formula & case & method & ⟨d(S–C)⟩ over 2 C neighbors of the defect S [Å] \\
\hline
4H-SiC & sulfur at the silicon position, 4H host, C1-symmetric defect of net charge -2 & RPBE at r2SCAN's lattice & 1.896 \\